formula	case	method	remark	¹¹⁵In NMR quadrupolar coupling parameter C_Q [MHz]
amorphous In-Ga oxide (In:Ga = 1:1)	In atom (bonded to 5 O; 3.31 Å from the defect) at an O vacancy holding two H (charge +2; as one H on metal and a hydroxyl; the missing O was bonded to 2 In and 2 Ga; nearest metals Ga at 2.0 Å, In at 2.3 Å, Ga at 2.3 Å, In at 3.0 Å and In at 3.3 Å)	LAK on r2SCAN geometries	such values missed their lab check, which had only other elements; a learned potential made the glass	-140